- CuMgO2 (No. 141): r2SCAN+U Curie Weiss temperature 20 K
- GaV2S4 (No. 44): r2SCAN Curie Weiss temperature -173 K
- Rh5Pt6Cu (No. 71): r2SCAN Curie Weiss temperature 274 K
- Ca2NbVO6 (P21/c): r2SCAN+U Curie Weiss temperature -29 K
- Ba5Ru3O12 (No. 62): r2SCAN (remark: With all its spins parallel, the crystal lies 29 meV per spin above this order in r2SCAN, which is far less than in the model. So its spins don't follow the model, and none of these values can be relied on) Curie Weiss temperature -261 K
- C22H28MnN4O6 (No. 2): r2SCAN+rVV10 Curie Weiss temperature -0.79 K
- CaMnO2 (No. 11): r2SCAN+U Curie Weiss temperature -125 K
- Gd2Mn3Sb4S12 (No. 2): r2SCAN Curie Weiss temperature -58 K
- YSc5In4 (No. 123): r2SCAN (remark: With all its spins parallel, the crystal lies 10 meV per spin above this order in r2SCAN, which is far less than in the model. So its spins don't follow the model, and none of these values can be relied on) Curie Weiss temperature 14 K
- GdY2N3 (No. 164): r2SCAN Curie Weiss temperature 32 K
- RbWBr6 (No. 15): r2SCAN+U+rVV10 Curie Weiss temperature 1.1 K
- KZrVF7 (Pnna): r2SCAN+U Curie Weiss temperature 0.24 K